Computed values

r²SCAN predicts that FeRh4Ga5 (space group P4/mmm) has a largest atom-resolved magnetic moment of 2.43 Bohr magnetons, a magnetic polarization J of 0.00 T, an abs(P(EF)) of 0.00 % and a lowest energy among non-FM spin configurations, referenced to FM of -78 meV per magnetic atom. GGA-PBEsol predicts that Gd6NiTe2 (space group P-62m, #189) has a bulk modulus B of 59 GPa. r²SCAN predicts that the SrTeO4(114) surface (space group I4_1/a, #88) has a specific surface energy of 0.7 J/m2. r²SCAN+rVV10 gives the Cs4InI5(210) surface (space group I4, #79) a specific surface energy of 0.2 J/m2.